Simulation summary

C8H18Cu3N12O6S2 (P-1) by r2SCAN+rVV10 shifted to the HSE06 gap → long-wavelength index of refraction 1.74, high-frequency dielectric constant 3.01, refractive index n (λ = 589 nm) 1.78, long-wavelength birefringence 0.362, double refraction for 589 nm light 0.405, Abbe number 21
K2AgCaBr5 (No. 36) by r2SCAN+rVV10 shifted to the HSE06 gap → long-wavelength index of refraction 1.78, high-frequency dielectric constant 3.18, refractive index n (λ = 589 nm) 1.82, long-wavelength birefringence 0.012, double refraction for 589 nm light 0.015, Abbe number 32